Calculated properties

monoclinic rubidium tetrabromoaurate (P2_1/c, monoclinic) by r²SCAN and r²SCAN+rVV10 -> highest polar LO phonon frequency 251 1/cm
Cs7Au5O2 (Immm) by r2SCAN meta-GGA -> highest polar LO phonon frequency 531 1/cm